Task: estimate the DFT (LDA) result for a neutral vacant germanium site (site 3 of 4) in Sn3Ge4Si5 (space group Cm) (24-atom supercell, elemental reference states) (remark: doubtful: it includes the strain energy of another functional's geometry).
Answer: formation enthalpy 1.7 eV

Task: estimate the DFT (LDA) result for a neutral tellurium-on-silicon antisite defect in Y4SiPTe2 (space group P2/m) (32-atom supercell, elemental reference states) (remark: doubtful: it includes the strain energy of another functional's geometry).
Answer: formation enthalpy -1.4 eV

Q: What does PET-MAD-S 1.6 (machine-learned potential) give for a neutral interstitial hydrogen atom in Pd6Ba2BAs (space group C2/m) (30-atom supercell, elemental reference states)?
A: The formation enthalpy is 0.0 eV.

Q: What does WC give for a neutral silver-on-nickel antisite defect (site 3 of 3) in AgNi4La2P3 (space group P-4m2) (30-atom supercell, elemental reference states) (remark: doubtful: it includes the strain energy of another functional's geometry)?
A: The formation enthalpy is 1.3 eV.

Q: What does DFT-r2SCAN give for a neutral vacant boron site in Ru3GdB2 (space group P6/mmm) (36-atom supercell, elemental reference states) (remark: doubtful: it includes the strain energy of another functional's geometry)?
A: The formation enthalpy is 2.3 eV.

Q: What does DFT-PBEsol give for a neutral vacant indium site (site 1 of 5) in AlIn5As2Sb4 (space group Pmm2) (24-atom supercell, elemental reference states) (remark: doubtful)?
A: The formation enthalpy is 0.5 eV.

Task: estimate the DFT-PBEsol result for a neutral F vacancy in SrCuF4 (space group I4/mcm) (24-atom cell, from the pure elements).
Answer: formation enthalpy 3.5 eV

Q: What does DFT (LDA) give for a neutral vacant sulfur site (site 4 of 5) in Zn6S5Se (space group Pm) (24-atom supercell, elemental reference states) (remark: doubtful: it includes the strain energy of another functional's geometry)?
A: The formation enthalpy is 4.6 eV.

Task: estimate the DFT-PBEsol result for a neutral Sb vacancy (site 6 of 7) in In7GaAsSb7 (space group Cm) (48-atom cell, from the pure elements) (remark: doubtful).
Answer: formation enthalpy 2.4 eV

Q: What does TM give for a neutral platinum-on-tin antisite defect (9-fold site) in Sn3PtBa (space group I4mm) (25-atom supercell, elemental reference states) (remark: doubtful: it includes the strain energy of another functional's geometry)?
A: The formation enthalpy is 0.4 eV.

Task: estimate the DFT-PBEsol result for a neutral Al vacancy (site 2 of 3) in NbRuCoAl (space group P4mm) (48-atom cell, from the pure elements) (remark: not the ground state).
Answer: formation enthalpy 3.6 eV

Q: What does PET-OMat-S (machine-learned potential) give for a neutral Sn vacancy (site 3 of 3) in LaTa6Sn6 (space group P6/mmm) (26-atom cell, from the pure elements)?
A: The formation enthalpy is 3.1 eV.

Q: What does DFT-PBEsol give for a neutral nickel-on-gallium antisite defect in Ga2Ni9As (space group P4/mmm) (48-atom supercell, elemental reference states)?
A: The formation enthalpy is 1.8 eV.

Q: What does DFT-r2SCAN give for a neutral indium-on-vanadium antisite defect in InNi5V (space group P4/mmm) (28-atom supercell, elemental reference states)?
A: The formation enthalpy is 1.1 eV.

Task: estimate the r2SCAN+SOC result for a neutral vacant gold site in SnAg4Au4 (space group I4/mmm) (27-atom supercell, elemental reference states) (remark: doubtful: it includes the strain energy of another functional's geometry).
Answer: formation enthalpy 0.6 eV

Q: What does DFT-PBEsol give for a neutral lanthanum-on-scandium antisite defect (next to 12 Al, 3 La and 1 Sc) in Al8Sc3La (space group P3m1) (36-atom supercell, elemental reference states)?
A: The formation enthalpy is 0.0 eV.

Q: What does r2SCAN+D3(BJ)-ATM give for a neutral Bi vacancy in RbGaBiH (space group P3m1) (36-atom cell, from the pure elements) (remark: doubtful)?
A: The formation enthalpy is 2.6 eV.

Task: estimate the SevenNet-0 (machine-learned potential) result for a neutral indium-on-magnesium antisite defect (9-fold site) in In2Mg5Sr (space group Immm) (24-atom supercell, elemental reference states).
Answer: formation enthalpy -0.2 eV

Q: What does r2SCAN+D3(BJ) give for a neutral vacant rhodium site (site 1 of 4) in PtRh9Ru2 (space group P4/mmm) (48-atom supercell, elemental reference states)?
A: The formation enthalpy is 2.0 eV.

Task: estimate the MACE-MPA-0 (machine-learned potential) result for a neutral vacant boron site in AlB2-type uranium diboride (36-atom supercell, U-rich conditions).
Answer: formation enthalpy 1.5 eV

Task: estimate the rev-vdW-DF2 result for a neutral copper-on-selenium antisite defect (next to 2 Cu and 2 Pd) in Cu2PdSe4 (space group Imma) (28-atom supercell, elemental reference states) (remark: doubtful: it includes the strain energy of another functional's geometry).
Answer: formation enthalpy 1.4 eV

Task: estimate the DFT-r2SCAN result for a neutral indium-on-aluminum antisite defect (site 3 of 4) in Al4InP4As (space group Imm2) (30-atom supercell, elemental reference states).
Answer: formation enthalpy 0.7 eV

Task: estimate the DFT-PBEsol result for a neutral gadolinium-on-strontium antisite defect in Gd2SrO4 (space group Fd-3m) (28-atom supercell, elemental reference states).
Answer: formation enthalpy 0.3 eV

Task: estimate the MACE-MPA-0 (machine-learned potential) result for a neutral manganese-on-cobalt antisite defect (next to 6 Fe and 2 Mn) in Co6Fe5Mn (space group Immm) (24-atom supercell, elemental reference states).
Answer: formation enthalpy 0.6 eV